Simulation summary

Task: estimate the DFT-r2SCAN result for an In vacancy near the interface of pseudomorphic In0.5Ga0.5As on InP(001) (2.2 Å into the In0.5Ga0.5As from interface 1, at a site bonded to 4 As, Fermi level at the VBM of In0.5Ga0.5As, against tetragonal In) (remark: one site in one model; not checked against measurements).
Answer: defect formation energy in charge state -2 3.69 eV

Task: estimate the r2SCAN+rVV10 result for wurtzite-structure AlN containing 12.5 at.% lithium and 25 at.% hafnium relative to total cations (zero stress, single Al30Hf12Li6N48 SQS, homogeneous polarization switching via the nonpolar h-BN-like phase) (remark: not checked against measurements).
Answer: ΔE_sw (switching barrier) 40.6 meV per formula unit, energy of the switched state relative to the initial state, with the dopant sites unchanged 1.2 meV per formula unit and half of the polarisation reversal 2P_s along the c-axis 101.3 μC/cm²

Task: estimate the r2SCAN+rVV10//rev-vdW-DF2 result for the fragmentation of adsorbed Al(CH2CHCH2)I2 into AlI2 and CH2CHCH2 adspecies on Al-terminated Ni2Al3(10-11) (remark: the same calculation in rev-vdW-DF2 missed its lab check; the barrier may be too low, as DFT didn't follow the whole path).
Answer: activation energy (E_a) relative to the adsorbed reactant state 0.76 eV and saddle-point energy with respect to the gaseous reactant -2.62 eV

Q: What does DD-PBE0 on HSE06 geometries give for Sr on Hf's site next to Ta on Hf's site in HfZrO4 [Pc] (polar orthorhombic phase, Hf and Zr in alternate (001) planes, charge -2, spin 1/2, about C1 symmetry, nucleus: Sr with 8 O at 2.26 to 3.08 Å, part of the defect, 3.52 Å from the atom with the most spin)?
A: The Voronoi atomic spin population ρ is 0.000 electrons.